Simulation summary

- Cu2O(100) surface bearing 5.6 bridging OH groups per nm², representing the native oxide of copper, reaction RuO4 → RuO3* + O*, in-plane cell area 1.43 nm², pressure of the gas 10 Pa: transition-state theory on r²SCAN+rVV10 (remark: this method missed its lab check on sticking probabilities; a lower path may exist; a spin crossing wasn't calculated; a structure isn't fully relaxed; an electron probably moves on adsorption; its electronic state is in doubt; the product can fall back, so it assumes a further step that takes 1 s; with estimated vibrations) log10 of the net rate per site in s⁻¹, ignoring competing reactions (150 °C) -11.9, log10 of the net rate per site in s⁻¹, ignoring competing reactions (250 °C) -9.8, log10 of the net rate per site in s⁻¹, ignoring competing reactions (350 °C) -8.4, log10 of the net rate per site in s⁻¹, ignoring competing reactions (450 °C) -7.3
- a-Si3N4 with 4.3 NH2/nm² and 4.3 NH/nm², reaction N-H* + HfCl4 → N-HfCl3* + HCl at a full inhibitor layer of pivalic acid (bound by tBuCOOH + NH2* → C5H9O2* + NH3; 3.4 per nm²), in-plane cell area 1.16 nm², pressure of the gas 10 Pa: transition-state theory on ωB97M-V//r²SCAN+rVV10 (remark: not checked against measurements; from a constrained structure, not a true saddle; its edge-sharing tetrahedra may be unusually reactive; one patch of a glass that a learned potential made; the final products' energy is unknown; the slab has a lower form; with estimated vibrations) log10 of the net rate per site in s⁻¹, ignoring competing reactions (150 °C) -34.8, log10 of the net rate per site in s⁻¹, ignoring competing reactions (250 °C) -28.5, log10 of the net rate per site in s⁻¹, ignoring competing reactions (350 °C) -24.2
- a-SiO2 with an OH site density of 4.1 sites/nm², reaction O-H* + Ru(EtCp)(dmpd) → O-Ru(EtCp)* + Hdmpd (Ru(EtCp)(dmpd) = (2,4-dimethylpentadienyl)(ethylcyclopentadienyl)ruthenium) at a full inhibitor layer of (dimethylamino)trimethylsilane (bound by SiMe3(NMe2) + H* → SiC3H9* + C2H7N; 2.8 per nm²), in-plane cell area 1.45 nm², pressure of the gas 10 Pa: transition-state theory on ωB97M-V//r²SCAN+rVV10 (remark: not checked against measurements; from a constrained structure, not a true saddle; one patch of a glass that a learned potential made; the slab has a lower form; with estimated vibrations) log10 of the net rate per site in s⁻¹, ignoring competing reactions (150 °C) -25.7, log10 of the net rate per site in s⁻¹, ignoring competing reactions (250 °C) -21.1, log10 of the net rate per site in s⁻¹, ignoring competing reactions (350 °C) -18.0
- a-HfO2 with an OH site density of 6.7 sites/nm², reaction [C6H13S]* + HfCl4 → Cl* + [C6H13S]HfCl3 at a full inhibitor layer of hexanethiol (bound by HexSH + OH* → C6H13S* + H2O; 4.2 per nm²), less one molecule per cell,, in-plane cell area 1.19 nm², pressure of the gas 10 Pa: transition-state theory on ωB97M-V//r²SCAN+rVV10 (remark: not checked against measurements; a lower path may exist; from a constrained structure, not a true saddle; in the adsorbed product the ligand only bridges to the surface; one patch of a glass that a learned potential made; the products lie above the transition state; the separated products may be too high; the top may be a constrained point on the way into the layer; with estimated vibrations) log10 of the net rate per site in s⁻¹, ignoring competing reactions (150 °C) -9.4, log10 of the net rate per site in s⁻¹, ignoring competing reactions (250 °C) -4.0, log10 of the net rate per site in s⁻¹, ignoring competing reactions (350 °C) -0.2
- clean copper (111) surface, reaction Si2Cl6 → Si(SiCl3)Cl2* + Cl* at a full inhibitor layer of butanethiol (bound by BuSH → C4H9S* + ½ H2; 6.1 per nm²), in-plane cell area 1.48 nm², pressure of the gas 10 Pa: transition-state theory on optB88-vdW//r²SCAN+rVV10 (remark: not checked against measurements; a surface atom is drawn up, over an unknown barrier; from a constrained structure, not a true saddle; its electronic state is in doubt; the final products' energy is unknown; with estimated vibrations) log10 of the net rate per site in s⁻¹, ignoring competing reactions (250 °C) -17.0, log10 of the net rate per site in s⁻¹, ignoring competing reactions (400 °C) -13.2, log10 of the net rate per site in s⁻¹, ignoring competing reactions (550 °C) -10.8
- clean tungsten (110) surface, reaction Hf(NMe2)4 → Hf(NMe2)3* + NMe2* (Hf(NMe2)4 = tetrakis(dimethylamido)hafnium) at a full inhibitor layer of butylamine (bound by BuNH2 → C4H10N* + ½ H2; 6.1 per nm²), less one molecule per cell,, in-plane cell area 1.48 nm², pressure of the gas 10 Pa: transition-state theory on optB88-vdW//r²SCAN+rVV10 (remark: not checked against measurements; from a constrained structure, not a true saddle; the final products' energy is unknown; with estimated vibrations) log10 of the net rate per site in s⁻¹, ignoring competing reactions (150 °C) -78.7, log10 of the net rate per site in s⁻¹, ignoring competing reactions (250 °C) -65.0, log10 of the net rate per site in s⁻¹, ignoring competing reactions (350 °C) -55.7
- amorphous Al2O3 with 7.2 OH per nm², reaction Mo(MeCp)(CO)2(NO) → Mo(MeCp)(CO)(NO)* + CO (Mo(MeCp)(CO)2(NO) = dicarbonyl(methylcyclopentadienyl)(nitrosyl)molybdenum) at a full inhibitor layer of (dimethylamino)trimethylsilane (bound by SiMe3(NMe2) + H* → SiC3H9* + C2H7N; 2.7 per nm²), 1.11 nm² cell, gas at 10 Pa: transition-state theory on rev-vdW-DF2//r²SCAN+rVV10 (remark: not checked against measurements; an unconfirmed saddle; one patch of a glass that a learned potential made; the slab has a lower form; with estimated vibrations) log10 of the net rate per site in s⁻¹, ignoring competing reactions (150 °C) -30.2, log10 of the net rate per site in s⁻¹, ignoring competing reactions (250 °C) -24.9, log10 of the net rate per site in s⁻¹, ignoring competing reactions (350 °C) -21.3
- amorphous Si2N2O with surface coverages of 1.7 nm⁻² for NH2, 3.4 nm⁻² for OH and 3.4 nm⁻² for NH, reaction N-H* + SiMe3(NMe2) → N-SiMe3* + HNMe2 (SiMe3(NMe2) = (dimethylamino)trimethylsilane), in-plane cell area 1.18 nm², pressure of the gas 10 Pa: transition-state theory on optB88-vdW//r²SCAN+rVV10 (remark: r2SCAN+rVV10 missed its lab check on sticking probabilities; its edge-sharing tetrahedra may be unusually reactive; one patch of a glass that a learned potential made; the slab has a lower form; with estimated vibrations) log10 of the net rate per site in s⁻¹, ignoring competing reactions (150 °C) -6.9, log10 of the net rate per site in s⁻¹, ignoring competing reactions (250 °C) -6.1, log10 of the net rate per site in s⁻¹, ignoring competing reactions (350 °C) -5.5, log10 of the net rate per site in s⁻¹, ignoring competing reactions (450 °C) -5.1
- amorphous MoO3 slab with a surface OH density of 4.1 per nm², modeling the native oxide on molybdenum, reaction O-[C3H9Si]* + MoO2Cl2 → O-MoOCl2(O[C3H9Si])* at a full inhibitor layer of (dimethylamino)trimethylsilane (bound by SiMe3(NMe2) + H* → SiC3H9* + C2H7N; 2.7 per nm²), in-plane cell area 1.46 nm², pressure of the gas 10 Pa: transition-state theory on rev-vdW-DF2//r²SCAN+rVV10 (remark: not checked against measurements; from a constrained structure, not a true saddle; one patch of a glass that a learned potential made; the product can fall back, so it assumes a further step that takes 1 s; with estimated vibrations) log10 of the net rate per site in s⁻¹, ignoring competing reactions (250 °C) -13.2, log10 of the net rate per site in s⁻¹, ignoring competing reactions (400 °C) -13.4, log10 of the net rate per site in s⁻¹, ignoring competing reactions (550 °C) -13.6
- Si(100)-(2×1) with H-Si-Si-H surface dimers (one H per dimer atom), reaction Mo(PhEt)2 → Mo(PhEt)* + PhEt (with further changes of bonds; Mo(PhEt)2 = bis(ethylbenzene)molybdenum), in-plane cell area 1.18 nm², pressure of the gas 10 Pa: transition-state theory on r²SCAN+rVV10 (remark: this method missed its lab check on sticking probabilities; a lower path may exist; a structure isn't fully relaxed; an electron probably moves on adsorption; crowded by its periodic images; from a constrained structure, not a true saddle; other bonds change too; with estimated vibrations) log10 of the net rate per site in s⁻¹, ignoring competing reactions (150 °C) -18.8, log10 of the net rate per site in s⁻¹, ignoring competing reactions (250 °C) -15.5, log10 of the net rate per site in s⁻¹, ignoring competing reactions (350 °C) -13.2, log10 of the net rate per site in s⁻¹, ignoring competing reactions (450 °C) -11.6
- clean TiN(100), reaction [C5H7O2]* + Ru(EtCp)(dmpd) → dmpd* + [C5H7O2]Ru(EtCp)* (Ru(EtCp)(dmpd) = (2,4-dimethylpentadienyl)(ethylcyclopentadienyl)ruthenium) at a full inhibitor layer of acetylacetone (enol) (bound by Hacac → C5H7O2* + ½ H2; 3.4 per nm²), in-plane cell area 1.78 nm², pressure of the gas 10 Pa: transition-state theory on rev-vdW-DF2//r²SCAN+rVV10 (remark: not checked against measurements; from a constrained structure, not a true saddle; its electronic state is in doubt; the final products' energy is unknown; with estimated vibrations) log10 of the net rate per site in s⁻¹, ignoring competing reactions (150 °C) -76.3, log10 of the net rate per site in s⁻¹, ignoring competing reactions (250 °C) -62.0, log10 of the net rate per site in s⁻¹, ignoring competing reactions (350 °C) -52.3
- bare WC(0001), ending in W, reaction SiMe3(NMe2) → SiC4H12N* + CH3* (SiMe3(NMe2) = (dimethylamino)trimethylsilane), 0.88 nm² cell, gas at 10 Pa: transition-state theory on optB88-vdW//r²SCAN+rVV10 (remark: r2SCAN+rVV10 missed its lab check on sticking probabilities; a lower, reacted state exists; with estimated vibrations) log10 of the net rate per site in s⁻¹, ignoring competing reactions (150 °C) 1.3, log10 of the net rate per site in s⁻¹, ignoring competing reactions (250 °C) 0.2, log10 of the net rate per site in s⁻¹, ignoring competing reactions (350 °C) -0.5, log10 of the net rate per site in s⁻¹, ignoring competing reactions (450 °C) -1.0